First-principles data

At the rev-vdW-DF2 level, solid In(Me)3 (molecular crystal, space group P42/n, Z = 8 in the primitive cell) (remark: the crystal has an imaginary mode) shows a mean In-C bond length of 2.199 Å, a shortest intermolecular C-H contact of 2.68 Å, a shortest intermolecular H-H contact of 2.33 Å, a shortest intermolecular C-C contact of 3.59 Å and a shortest intermolecular In-C contact of 2.99 Å.